Computed values

r²SCAN gives SnFe2P (Pmmn) an elastic constant (C44) of 79.2 GPa, an elastic constant (C55) of 70.1 GPa and an elastic constant (C66) of 113 GPa.